- a-InGaZnO4 obtained at a quenching rate of 3 K ps⁻¹, O atom (bonded to 3 In and 1 Ga at 1.94 to 2.34 Å), undefected host, quenched structure no. 4: r2SCAN with semicore states (remark: such values missed their lab check; a learned potential made the glass) oxygen-17 quadrupolar coupling C_Q 2.47 MHz